Calculated properties

Crystal; Symmetry; Case; Functional; Remark; Result
hexagonal Hf4SiC2As; P-6m2, No. 187; -; r2SCAN+SOC; -; cell volume per atom 15.6 Å³/atom
chalcopyrite CdGeP2; -; -1% biaxial strain in the (110) plane; MACE-MPA-0 (machine-learned potential); -; lowest zone-centre optic mode frequency (negative when imaginary) 55.58 cm⁻¹
In4GaSb5; R3m; -; HSE06; -; cell volume per atom 33.9 Å³/atom
L12-ordered CuPt3; -; -; r2SCAN; -; formation energy from the elements -0.13 eV per atom
tetragonal Ta3Si4; I4/mmm, No. 139; -; r2SCAN; -; formation energy from the elements -0.33 eV per atom
tetragonal AlGaIn2Ca; I-4m2, No. 119; -; PBEsol+D3(BJ); -; cell volume per atom 22.9 Å³/atom
HfTi2Te6; P-31m; -3% biaxial strain in the (0001) plane; rVV10; doubtful; energy relative to the unstrained structure 13.73 meV/atom
tetragonal InAu2Pd; P4/mmm, No. 123; -; PBEsol; -; "average DOS within approximately ±0.2 eV of the Fermi level 0.423 states/eV per atom; average band velocity magnitude at E_F 7.026 10⁵ m/s; Hill shear modulus 30.87 GPa; E_Hill 86.87 GPa; elastic stiffness coefficient c11 182.9 GPa; elastic stiffness coefficient c12 138.3 GPa"
tetragonal ZrSrO2Se; P4mm, No. 99; -; PBEsol; -; "harmonic average of the effective mass of holes over crystal directions 0.930 m₀; Hill shear modulus 37.11 GPa; E_Hill 98.15 GPa; elastic stiffness coefficient c11 188.9 GPa; elastic stiffness coefficient c12 62.16 GPa"
monoclinic Pb3S2I2; C2/m, No. 12; -; r2SCAN+SOC; -; formation energy from the elements -0.67 eV per atom
orthorhombic PdV5; Cmmm, No. 65; on the lattice of Nb5Pd; r2SCAN; "doubtful; without LO-TO splitting"; highest optical phonon frequency at Γ 178 cm⁻¹
tetragonal Zr2YMgC; P4/mmm, No. 123; -; PBEsol; -; "basal-plane ρλ 15.84 10⁻¹⁶ Ω m²; bulk resistivity × MFP, c direction 15.13 10⁻¹⁶ Ω m²; Poisson's ratio (Voigt–Reuss–Hill average) 0.216; isotropic aggregate V_P 6.349 km s⁻¹; speed of sound (shear waves, polycrystal) 3.823 km s⁻¹; elastic-constant Debye temperature T_D 460.6 K"